At the MS2 level, BeCu2SnS4 [C2, No. 5] shows an electron effective mass m* of 0.19 mₑ.
According to HISS, CdHgSSe [Pmn21, No. 31] has an electron effective mass m* of 0.11 mₑ.
According to HSE06 hybrid DFT, Li2B2Se3S [C2, No. 5] has an electron effective mass m* of 0.39 mₑ.
According to WC, Zn2MgCdS3Se [Pm, No. 6] has an electron effective mass m* of 0.16 mₑ.
According to r2SCAN meta-GGA, In4Al4AsP5Sb2 [P1, No. 1] has an electron effective mass m* of 0.15 mₑ.
At the vdW-DF level, scandium(III) selenide (Sc2Se3) [R-3m, No. 166] shows an electron effective mass m* of 0.71 mₑ.
At the r2SCAN meta-GGA level, Na3Ba2SrAsSb2 [Amm2] shows an electron effective mass m* of 0.29 mₑ.
According to r2SCAN+D3(BJ), a sheet of HfSHBr [R3m] (1 layer) has an electron effective mass m* of 2.20 mₑ.